First-principles data

Compound  Case  Method  Remark  Isotropic HFCC of ²⁹Si [MHz]  ²⁹Si anisotropic hyperfine parameter b (with A∥ = a + 2b) [MHz]
c-silicon  pair made of palladium at a substitutional site and the hydrogen interstitial, charge 0, spin 1/2, about C1 symmetry, nucleus: Si with 4 Si at 2.35 to 2.36 Å, 3.83 Å from the atom with the most spin  DD-PBE0 on HSE06 geometries  the isotropic part lacks core polarization  -18.2  -3.83